Simulation summary

monoclinic zirconium oxide [P2$_{1}$/c], Sc$_{Zr}$–C$_{O}$ complex, lowest-energy configuration for each charge state
functional: DD-r2SCAN
remark: not checked against measurements
relaxation volume (charge +1, Fermi level at the valence band top): 3.5 Å³
relaxation volume (charge +1, Fermi level at the conduction band bottom): 3.8 Å³

gaseous Sn(vinyl)4, name: tetravinyltin
functional: binary-encounter-Bethe (BEB) theory on G0W0 levels//ωB97X-D3(BJ)
remark: this method missed its lab check
peak total electron-impact ionization cross section: 25.5 Å²

single Rh adatom at a densely packed step edge of Pt(100)
functional: r2SCAN+rVV10
remark: this method missed its lab check on barriers; functionals disagree on its spin
hopping barrier on the upper terrace: 1.116 eV
hopping barrier along the step's foot: 0.744 eV
barrier for descending the step by a hop, from its upper edge: 1.254 eV
Ehrlich-Schwoebel barrier by a hop (descent saddle less terrace saddle): 0.185 eV
barrier for descending the step by exchange, from its upper edge: 0.820 eV
Ehrlich-Schwoebel barrier by exchange (descent saddle less terrace saddle): -0.249 eV

zinc-blende AlAs [F-43m], Al on As's site, net spin 3 μB at charge +1 and 2 μB at charge 0
functional: DD-r2SCAN
remark: the carrier changes its orbital on the way; such barriers missed their lab check, and real ones can be far lower
Marcus capture barrier (electron capture at charge +1): 1.20 eV
Marcus capture barrier (hole capture at charge 0): 0.23 eV

reaction Hf(N(CH3)2)(NH2)(Cp)* → Hf(NH2)(Cp)* + N(CH3)2* on Hf/N-terminated HfN(100)
functional: harmonic transition-state theory on optB88-vdW//rev-vdW-DF2
remark: the same calculation in rev-vdW-DF2 missed its lab check on barriers
log10 of the forward rate constant in s⁻¹ (200 °C): 2.0
log10 of the forward rate constant in s⁻¹ (300 °C): 3.9
log10 of the forward rate constant in s⁻¹ (400 °C): 5.3
log10 of the backward rate constant in s⁻¹ (300 °C, per site at unit coverages): 5.4

bare rutile TiO$_{2}$(110), ordered monolayer of the carboxylic acid C13H23F3O2 (R-COOH → RCOO* + H*, R = 12,12,12-trifluorododecyl, H* on a surface anion), 2.61 molecules/nm², 1 per cell
functional: rev-vdW-DF2
remark: this kind of calculation missed its lab check; sensitive to the slab's thickness
monolayer thickness (from the uncoated surface's top atom to the molecules', not counting H): 10.4 Å

amorphous In-Ga-Zn-O (In:Ga:Zn = 3:2:1), O atom (bonded to 1 In, 1 Ga and 1 Zn; 2.86 Å from the defect) at an O vacancy (charge 0; the missing O was bonded to 3 In; nearest metals In at 1.7 Å, In at 2.0 Å, In at 2.3 Å, Ga at 3.0 Å and Ga at 3.5 Å)
functional: LAK on r2SCAN geometries
remark: such values missed their lab check; a learned potential made the glass
quadrupole coupling C_Q of ¹⁷O: 2.94 MHz

polar orthorhombic Hf$_{0.5}$Zr$_{0.5}$O$_{2}$(111) thin film (space group Pca2_1) with iridium (111) top and bottom electrodes shorted together, 6 cation planes thick, ordered alloy, fcc Ir strained to fit the film, abrupt single-domain model, polarization counted from cubic fluorite, with 1/2 O added for each outermost cation at its top interface, polarized away from the top interface, at the interface that the polarization points away from
functional: r2SCAN+rVV10
remark: not checked against measurements
distance from the film's outermost cations to the electrode's first plane: 3.41 Å
buckling of the electrode's first plane: 0.17 Å
Bader charge of the nearer half of the electrode: 4.20 e/nm²
mean Bader charge of the film's outermost O: -1.13 e
greatest height of the film's O beyond its outermost cations: 2.22 Å

diamond cubic elemental silicon, Br$_{Si}$, charge state +2, 1 unpaired electron, free-carrier scattering neglected
functional: HSE06 (partly with r2SCAN force constants) + T-matrix and Boltzmann transport
remark: the same calculation in r2SCAN missed its lab check on dopants that give free carriers; leaves out scattering by the defect's spin or reorientation; from a small supercell, whose images affect the defect strongly; rough, as an atom is too loosely held to be harmonic
lattice thermal conductivity at 300 K (1e17 defects/cm³): 172 W/(m K)
lattice thermal conductivity at 300 K (1e18 defects/cm³): 161 W/(m K)
lattice thermal conductivity at 300 K (1e19 defects/cm³): 122 W/(m K)
lattice thermal conductivity at 300 K (1e20 defects/cm³): 58.5 W/(m K)

hydroxylated wurtzite ZnO(0001), with 5.6 bridging OH per nm², reaction O-ZnEt* + O → O-ZnO* + Et (ligand's substitution by a radical; following O-H* + ZnEt2 → O-ZnEt* + C2H6; the grafted Zn is bonded to one O and one OH of the surface), 1.08 nm² cell
functional: r2SCAN+rVV10
remark: other bonds change too; the polar slab has an unscreened field
length of the new Zn-O bond in the product: 1.88 Å

H penetration into Mo(111), without tunnelling corrections, from the most favourable surface site to the most favourable site in the first 2.15 Å below the surface, 1.9 H atoms/nm²
functional: rev-vdW-DF2 + harmonic transition-state theory
remark: this method missed its lab check; run without spin, though it may be magnetic
log10 of the rate constant in s⁻¹ (200 °C): -3.4
log10 of the rate constant in s⁻¹ (300 °C): -0.6
log10 of the rate constant in s⁻¹ (400 °C): 1.4

hydroxylated (111)-oriented slab of bixbyite Y$_{2}$O$_{3}$ with 3.1 bridged OH groups per nm², O atom (in C2H3O2; bonded to C, and to Y of the surface) of reacted acetic acid (split into C2H3O2 (on Y) and H (on O)), surface concentration Γ = 0.52 nm⁻²
functional: r2SCAN ΔSCF on r2SCAN+rVV10 geometries
remark: not checked against measurements; other products may be lower
core-level O 1s binding-energy shift (relative to O bonded to C in gaseous AcOH): -2.14 eV
initial-state part of the O 1s shift (relative to O bonded to C in gaseous AcOH): -0.47 eV
final-state (screening) part of the O 1s shift (relative to O bonded to C in gaseous AcOH): -1.67 eV

amorphous Ga-Zn mixed oxide with a molar Ga-to-Zn ratio of 2:1, O atom (bonded to 2 Ga and 1 Zn; 2.75 Å from the defect) at interstitial H (charge -1; as H on metal; nearest metals Ga at 1.7 Å, Zn at 1.8 Å, Ga at 2.2 Å, Zn at 3.0 Å and Ga at 3.1 Å)
functional: LAK on r2SCAN geometries
remark: such values missed their lab check; a learned potential made the glass; usually not the lowest form at this charge
quadrupole coupling C_Q of ¹⁷O: 3.36 MHz

[Fe(C$_{7}$H$_{4}$O$_{3}$)(H$_{2}$O)$_{4}$]⁺(aq), octahedral, sextet, ligand bound by 1 carboxyl O and 1 phenolic O; ligand, in any protonation state: salicylate
functional: B3LYP-D4/C-PCM with no outer waters
bond length from Fe to the ligand's phenolic O: 1.871 Å
bond length from Fe to the ligand's carboxyl O: 1.940 Å
shortest bond length from Fe to water: 2.123 Å
longest bond length from Fe to water: 2.149 Å

2H-tungsten(IV) selenide [P6$_{3}$/mmc], H$_{i}$–Nb$_{W}$ complex, 2H polytype, at the measured lattice, charge 0, C2v symmetry, local vibrational mode: the 4th highest of 4, mostly of atoms other than the defect's H
functional: r²SCAN
remark: may lie within the host's longitudinal optical band
share of the mode's kinetic energy (on a Nb 1.97 Å from the defect's H): 0.45
share of the mode's kinetic energy (on a nearby Se, the higher in share of 2 such): 0.07
share of the mode's kinetic energy (on a nearby Se, the lower in share of 2 such): 0.06

carbon (C) [Fd$\bar{3}$m], C$_{i}$–As$_{C}$ complex, charge +2, spin 1/2, about Cs symmetry, nucleus: C with 3 C at 1.40 to 1.49 Å and 1 As at 1.82 Å, 2.15 Å from the atom with the most spin
functional: PBEsol on HSE06 geometries
isotropic ¹³C hyperfine coupling a: 74.9 MHz
axial ¹³C hyperfine coupling b (A∥ = a + 2b): 10.6 MHz
net spin on the atom (in its Voronoi cell): 0.084 electrons

Al2Ti [Cmmm], antisite disorder, long-range order parameter -0.01, where 1 is ordered and 0 random, begun with parallel moments
functional: PBEsol
remark: relaxed without spin
shortest distance from Ti to the nearest Ti: 2.66 Å
shortest distance from Ti to the nearest Al: 2.67 Å
shortest distance from Al to the nearest Al: 2.68 Å

amorphous SiO$_{2}$ with 4.1 OH/nm², band of the scissor of CH2 bonded to C and N (mixed with the antisymmetric deformation of CH3 bonded to C; the higher in wavenumber of 2 such; one mode per cell) at the reacting site before the step O-H* + (O)2Hf(NEtMe)2* → (O)3Hf(NEtMe)* + HNEtMe (earlier: Hf(NEtMe)4 binds at O-H and loses NEtMe as HNEtMe, then the grafted group loses NEtMe as HNEtMe to another O-H), cell area 1.5 nm²
functional: r2SCAN+rVV10
remark: such values missed their lab check in r2SCAN+rVV10; one small patch, and a learned potential made the glass
harmonic wavenumber: 1506 cm-1

La$_{2}$O$_{3}$ (0001) (hexagonal, hydroxylated, 10.0 OH/nm²), reaction O-Ti(NMe2)3* + H2O → O-Ti(NMe2)2(OH)* + HNMe2 (co-reactant's ligand exchange; following O-H* + Ti(NMe2)4 → O-Ti(NMe2)3* + HNMe2; the grafted Ti is bonded to one O and one OH of the surface), 1.20 nm² surface cell
functional: HSE06-D3(BJ)//r2SCAN+rVV10
remark: not checked against measurements
adsorption energy before reaction (negative if bound): -0.63 eV
reaction energy (from the separated reactants to the separated products): -0.43 eV
reaction energy (from the separated reactants to the separated products, at the best site found): -0.62 eV
reaction energy (from the separated reactants to the adsorbed products, before desorption): -0.61 eV
desorption energy of the gaseous product: 0.18 eV

H$_{3}$PO$_{4}$-mediated Ge–O bond scission in the GeO$_{2}$ model cluster Ge(OH)$_{3}$-OGe(OH)$_{3}$ in water, 1 extra explicit H2O, 1 M etchant, associative mechanism
functional: ωB97M-V/SMD//B3LYP-D4
remark: this method missed its lab check; the change with temperature is unreliable
Gibbs energy barrier at 80 °C (largest rise from the reactants or any minimum reached first): 44.8 kJ/mol
log10 of the Eyring rate per bond in s⁻¹ (80 °C, 1 mol/L of etchant): 6.2
Gibbs energy barrier at 160 °C (largest rise from the reactants or any minimum reached first): 62.4 kJ/mol
log10 of the Eyring rate per bond in s⁻¹ (160 °C, 1 mol/L of etchant): 5.4

amorphous In-Ga-Zn oxide (In:Ga:Zn = 1:4:1), In atom (bonded to 6 O; 3.58 Å from the defect) at an O vacancy (charge 0; the missing O was bonded to 1 Ga and 2 Zn; nearest metals Zn at 1.5 Å, Ga at 1.7 Å, Zn at 1.9 Å, Ga at 3.2 Å and In at 3.6 Å)
functional: r²SCAN
remark: such values missed their lab check, which had only other elements; a learned potential made the glass; includes a lasting rearrangement of the glass
quadrupole coupling C_Q of ¹¹⁵In: -116 MHz
field-gradient asymmetry η: 0.23

H interstitial near the m-HfO$_{2}$(001)/a-SiO$_{2}$ interface, depth of 0.2 Å in amorphous SiO$_{2}$ from interface 2, 1 O neighbor(s) in charge state +2, 1 Hf and 1 Si neighbor(s) in charge state -1
functional: TASK
remark: one site in one model; the same calculation in HSE06 missed its lab check
transition level above valence band of monoclinic HfO2 (+1/-1): 3.52 eV

pristine (010) facet of Pnma NiSi (smallest lattice constant b), O atom (bonded to S, and to Si of the surface; one of 2 alike) of intact adsorbed SO2, surface concentration Γ = 0.89 nm⁻²
functional: PBEsol ΔSCF on r2SCAN+rVV10 geometries
remark: its lab check passed, but had no case like this; the thin slab distorts; the surface is metastable, as it has a lower form
core-level O 1s binding energy (from the Fermi level, calibrated to one measured line): 531.70 eV

wurtzite aluminium nitride [P6$_{3}$mc], N$_{i}$–Sc$_{Al}$ complex, charge -1, atom: N with 1 N at 1.49 Å, 2 Al at 1.76 to 1.88 Å and 1 Sc at 2.05 Å, part of the defect
functional: r2SCAN ΔSCF
remark: such values missed their lab check
core-level N 1s binding-energy shift (relative to the perfect crystal): -0.80 eV
initial-state part of the N 1s shift (relative to the perfect crystal): -0.72 eV
final-state (screening) part of the N 1s shift (relative to the perfect crystal): -0.08 eV